Calculated properties

Compound; System; Theory; Remark; Result
reaction Ru(Me-amd)2* + H* → Ru(Me-amd)* + HMe-amd* on Ru(10-11); HMe-amd: N,N'-dimethylacetamidine, Me-amd: N,N'-dimethylacetamidinate; optB88-vdW//rev-vdW-DF2; this method puts whole depositions too far uphill; reaction energy E_rxn, non-interacting separate adsorbates 0.47 eV
reaction (CH₂SiH₃)₂(g) + e⁻ → SiH₃CH₂CH₂⁺(g) + SiH₃⁻(g) + e⁻; parent molecule: 1,4-disilabutane; ωB97M-V//ωB97X-D3(BJ); not checked against measurements; 0 K thermochemical threshold energy 9.05 eV
amorphous Al₂O₃ surface with OH at an areal density of 7.2 nm⁻²; "C atom (in C3H7Cl2Si; bonded to 2 H, C and Si) of reacted Si(nPr)Cl3 (split into C3H7Cl2Si (on O) and Cl (with no bond to the surface)), adsorbate coverage of 0.90 per nm²"; r2SCAN ΔSCF on r2SCAN+rVV10 geometries; "its lab check passed, but had no case like this; one small patch, and a learned potential made the glass; the surface is metastable, as it has a lower form; other products may be lower"; C 1s binding energy (referenced to the vacuum level of the adsorbate-free surface, calibrated to one measured line) 289.63 eV
melt-quenched amorphous InGaZnO₄ (quench rate 270 K/ps); O atom (bonded to 1 In and 2 Ga at 1.84 to 2.24 Å), quenched structure 3, no defects; r2SCAN; "such values missed their lab check; a learned potential made the glass"; "¹⁷O quadrupole coupling constant (C_Q) 4.10 MHz; η_Q 0.13"